Computed values

Calculations on an O vacancy with added NH near the interface of Al2O3 on As-terminated In0.5Ga0.5As(001) (1.0 Å into the amorphous Al2O3 from interface 1, the upper As-terminated (001) face of In0.5Ga0.5As against Al2O3) with HSE (remark: one site in one model; includes a wider rearrangement of the stack; not checked against measurements) yield a binding energy (positive if bound) relative to a free NH radical (charge 0 before and after) of 5.52 eV, a binding energy (positive if bound) relative to a free NH radical (Fermi level at the VBM of In0.5Ga0.5As) of 5.52 eV, a binding energy (positive if bound) relative to a free NH radical (Fermi level at mid-gap of In0.5Ga0.5As) of 5.52 eV and a binding energy (positive if bound) relative to a free NH radical (Fermi level at the CBM of In0.5Ga0.5As) of 5.52 eV.
Calculations on a regular Si-Si bond with added NH near the interface of SiO2 on relaxed Si0.25Ge0.75(001) (0.7 Å into the Si0.25Ge0.75 from interface 2) with r²SCAN (remark: one site in one model; a lower structure may be missing; not checked against measurements) yield a binding energy (positive if bound) relative to a free NH radical (charge 0 before and after) of 4.85 eV, a binding energy (positive if bound) relative to a free NH radical (Fermi level at the VBM of Si0.25Ge0.75) of 4.85 eV, a binding energy (positive if bound) relative to a free NH radical (Fermi level at mid-gap of Si0.25Ge0.75) of 4.85 eV and a binding energy (positive if bound) relative to a free NH radical (Fermi level at the CBM of Si0.25Ge0.75) of 4.85 eV.